Simulation summary

| Formula | Case | Theory | Remark | Hf 4f7/2 binding energy (referenced to the vacuum level of the adsorbate-free surface, calibrated to one measured line) [eV] |
|---|---|---|---|---|
| hydroxylated monoclinic HfO2(-111), with 2.3 terminal OH and 2.3 bridging OH per nm² | surface Hf atom (bonded to 6 O, and to O of the adsorbate; 1.6 Å below the adsorbate-free surface's top heavy atom) beside the adsorbed product of the step O-H* + O-Ga(OH)2* → (O)2Ga(OH)* + H2O (earlier: GaMe3 binds at O-H and loses Me as CH4, then H2O replaces the grafted group's Me with OH, releasing CH4 (twice)), coverage 0.76 per nm² | PBEsol ΔSCF on r2SCAN+rVV10 geometries | its lab check passed, but had no case like this; its calibration, in a metal, may not carry over; the product may have lower forms; less sure for a transition metal in a compound | 21.23 |